* TiBr2Cl (P-1): r²SCAN+rVV10 formation energy -1.62 eV atom⁻¹
* Fe2TlNaO6 (P21): r²SCAN+U formation energy -1.27 eV atom⁻¹
* ZnFe2F8 (C2/m): r²SCAN+U D_calc 3.92 g cm⁻³, decomposition energy (negative if stable) 81 meV/atom
* Rb3Ag3Bi2 (R-3m): r²SCAN+rVV10 D_calc 6.13 g cm⁻³, decomposition energy (negative if stable) 8 meV/atom, cohesive energy 2.44 eV atom⁻¹
* CsLi5S3 (C2/m): PBE D_calc 2.34 g cm⁻³, decomposition energy (negative if stable) 46 meV/atom, cohesive energy 3.25 eV atom⁻¹
* barium cadmium niobate (Ba3CdNb2O9) (P-3m1): r²SCAN ε_∞ (r2SCAN) 4.62
* MnV(PO4)2F2 (P-1): r²SCAN+U magnetic moment 0.00 μB per atom
* CoBa4O5 (P4/nmm): PBE+U theoretical electronic band gap 1.30 eV
* BaP2N4 (I-4m2): r²SCAN mean atomic volume 15.1 Å^3/atom
* CuCo2Sc3C3 (Cccm): r²SCAN mean atomic volume 13.2 Å^3/atom
* Mn7ReN2 (P4/mmm): r²SCAN theoretical electronic band gap 0.00 eV
* AgMnO2 (C2/m): r²SCAN maximum local magnetic moment 3.24 Bohr magnetons, magnetization 0.00 T, energy by which FM order is favored over the best competing order -54 meV per magnetic atom
* La2SeS2 (Pnma): PBE theoretical electronic band gap 0.83 eV
* TiMn2 (P63/mmc): r²SCAN compression modulus 87 GPa
* Pb3Rh3Y2Lu (Amm2): r²SCAN D_calc 11.01 g cm⁻³, decomposition energy (negative if stable) 1 meV/atom, cohesive energy 4.88 eV atom⁻¹, electronic density of states at the Fermi level N(E_F) 0.59 per eV per atom
* K3CoF6 (C2/m): r²SCAN+U D_calc 2.91 g cm⁻³, decomposition energy (negative if stable) 24 meV/atom; vs lab value: K3CoF6 (cubic, Fm-3m): density 3.11 g/cm³
* NiBa2F6 (I4/mmm): r²SCAN+rVV10 theoretical smallest valence-to-conduction band separation at the same k-point 3.28 eV
* LuRbF4 (R-3m): PBEsol formation energy -3.62 eV atom⁻¹
* TaCrRa2O6 (Fm-3m): HSE06 maximum local magnetic moment 2.50 Bohr magnetons, magnetization 0.00 T, energy by which FM order is favored over the best competing order -12 meV per magnetic atom
* Co2NbSc (Fm-3m): r²SCAN maximum local magnetic moment 1.41 Bohr magnetons, magnetization 0.40 T, magnitude of the spin polarization at the Fermi level 72 %, energy by which FM order is favored over the best competing order 24 meV per magnetic atom
* Pb2HgWO6 (P-1): r²SCAN D_calc 8.66 g cm⁻³, decomposition energy (negative if stable) 4 meV/atom, cohesive energy 4.69 eV atom⁻¹
* AuPb2I7 (I212121): PBE D_calc 3.41 g cm⁻³, decomposition energy (negative if stable) 53 meV/atom, cohesive energy 2.19 eV atom⁻¹
* Tl2K4SCl4 (P4/mnc): r²SCAN+rVV10 formation energy -1.66 eV atom⁻¹
* Pb2Cu2F15 (P-1): PBE formation energy -1.47 eV atom⁻¹
* Rh5Cu4O10 (C2/m): r²SCAN mean atomic volume 12.3 Å^3/atom
* PdRhNiMn5 (P4/mmm): r²SCAN compression modulus 128 GPa
* SnAu2Lu (Fm-3m): r²SCAN mean atomic volume 20.7 Å^3/atom
* Ni2ReTa2 (I4/mmm): PBE theoretical electronic band gap 0.00 eV
* V2SrO4 (C2/m): PBE mean atomic volume 12.7 Å^3/atom
* AgCaI3 (R-3m): HSE06 theoretical electronic band gap 3.23 eV
* AuPtNi4 (P4/mmm): r²SCAN (remark: the magnetic order is undecided) magnetic moment 0.56 μB per atom
* MnCO3 (P6322): r²SCAN+U magnetic moment 0.00 μB per atom